Simulation summary

BaCuF5 [C2/c] was studied in DFT (r2SCAN), where its formation energy equals -2.78 eV/atom.